Calculated properties

calcium fluoride (110)/barium orthotitanate (10-1) stack; r2SCAN+rVV10 with HSE06 band edges; VBO (film − the substrate): -2.91 eV; CBO (film − the substrate): 0.816 eV
cuprous oxide (110)/Sr3SiO(001) stack, lattice match 2; r2SCAN+rVV10 with HSE06 band edges; VBO (film − the substrate): -1.80 eV; CBO (film − the substrate): -0.528 eV
P21/m TiS3(001) on P3121 Se(10-10); r2SCAN+rVV10 with HSE06 band edges; VBO (film − the substrate): -0.515 eV; CBO (film − the substrate): -1.00 eV
Pnna GeAsSe(001) on Fm-3m HfO2(110); r2SCAN+rVV10 with HSE06 band edges; VBO (film − the substrate): 0.229 eV; CBO (film − the substrate): -2.93 eV
titanium trisulfide (001)/sodium bromide (110) stack; r2SCAN+rVV10 with HSE06 band edges; VBO (film − the substrate): 1.05 eV; CBO (film − the substrate): -3.20 eV
gallium arsenide (111)B/indium monoselenide (0001) (P63/mmc) stack; r2SCAN+rVV10 with HSE06 band edges; VBO (film − the substrate): 1.36 eV; CBO (film − the substrate): 1.55 eV
P63mc GaN(11-20) on P42/nmc ZrO2(100); r2SCAN+rVV10 with HSE06 band edges; VBO (film − the substrate): 1.89 eV; CBO (film − the substrate): -0.604 eV; vs experiment: the interface of GaN with ZrO2: valence band offset 1 eV (GaN's edge is the higher, film, ZrO2 by atomic layer deposition, XPS), conduction band offset 1.2 eV (ZrO2's edge is the higher, film, ZrO2 by atomic layer deposition, XPS)
P2/c GdTaO4(010) on P-6m2 InSe(0001); r2SCAN+rVV10 with HSE06 band edges (remark: 4f levels left out); VBO (film − the substrate): -2.61 eV; CBO (film − the substrate): 1.89 eV
InSiTe3(0001)/SrIn2P2(0001) stack; r2SCAN+rVV10 with HSE06 band edges; VBO (film − the substrate): -0.518 eV; CBO (film − the substrate): -0.647 eV
Ca3Ti2O7(100)/CZTS(001) stack, lattice match 3; r2SCAN+rVV10 with HSE06 band edges; VBO (film − the substrate): -1.90 eV; CBO (film − the substrate): 0.804 eV
lithium orthotantalate (001)/barium zirconate (100) stack; r2SCAN+rVV10 with HSE06 band edges; VBO (film − the substrate): -0.527 eV; CBO (film − the substrate): 0.951 eV
P213 RuSi(100) on Fm-3m MgO(100); r2SCAN+rVV10 with HSE06 band edges; VBO (film − the substrate): 3.24 eV; CBO (film − the substrate): -2.75 eV